Simulation summary

Task: estimate the HSE result for a substitutional Ag impurity at the In site (Ag_In) in ZnInGaO4 (indium gallium zinc oxide) (R3m, #160) (remark: a charge may not be stable).
Answer: q_max (stable charge states) 2 e

Q: What does transition-state theory on rev-vdW-DF2//r2SCAN+rVV10 give for the reaction O-H* + Ru(chd)(CO)3 → O-Ru(CO)3(chd·H)* (Ru(chd)(CO)3 = tricarbonyl(1,3-cyclohexadiene)ruthenium) at a full inhibitor layer of acetic acid (bound by AcOH + OH* → C2H3O2* + H2O; 3.4 per nm²) on a-SiO2 (4.1 OH/nm²) (surface cell area 1.45 nm², p = 10 Pa) (remark: not checked against measurements; one patch of a glass that a learned potential made; the product can fall back, so it assumes a further step that takes 1 s; the slab has a lower form; with estimated vibrations)?
A: The log10(r_net / s⁻¹) per site at 150 °C, competing reactions neglected is -33.6, the log10(r_net / s⁻¹) per site at 250 °C, competing reactions neglected is -30.2 and the log10(r_net / s⁻¹) per site at 350 °C, competing reactions neglected is -27.8.